DFT results

- CaPb2Nb3O9 (P-3m1): DFT (PBEsol) electronic DOS in a window of about ±0.4 eV centered on the Fermi energy 0.343 states/eV per atom
- cubic Al6O12Pb4Te (I-43m): mBJ calculated Eg 3.54 eV
- cubic AlCuScZn (F-43m): DFT (PBEsol) C44 76.51 GPa, polycrystalline Poisson's ratio ν (Hill average) 0.290, polycrystalline longitudinal elastic wave velocity vl 5.643 km/s, vt (polycrystal) 3.070 km/s, ΘD (elastic) 413.3 K
- tetragonal Pt2Pu2Sn (P4/mbm): DFT (PBEsol) (remark: without LO-TO splitting) highest phonon wavenumber at q = 0 (without LO–TO splitting) 144 cm-1
- trigonal Mo2NbS3Se3 (P3m1), -0.5% uniaxial deformation along [1-100]: r2SCAN+D3(BJ) mean transverse strain ε_trans 0.116 %
- monoclinic NiO4W (P2/c): HISS (remark: not the ground state) magnetization M 0.33 μB/atom
- tetragonal Co2Pt5Sn (I4/mmm): MS-B86bl electronic DOS in a window of about ±0.2 eV centered on the Fermi energy 0.596 states/eV per atom, spin polarization near the Fermi level -17.54 %, largest local magnetic moment (spin contribution) 2.062 μ_B
- MoAu3 (I4/mmm): DFT (PBEsol) formation enthalpy 0.32 eV per atom
- CsRbK4Cl6 (C2/m): DFT-LDA calculated Eg (direct) 5.079 eV
- trigonal O8ScSe2Tl (P-3m1): DFT (PBEsol) median energy of optical transitions 7.803 eV
- cubic Co3O12SrV4 (Im-3): hybrid DFT (HSE06) (remark: doubtful: the run may have ended in a false, metastable or unconverged electronic or spin state) largest local magnetic moment (spin contribution) 1.007 μ_B
- tetragonal ordered Sn0.8Ge0.2Te (I4), +2% biaxial strain parallel to (001): hybrid DFT (HSE06) calculated Eg (direct) 0.841 eV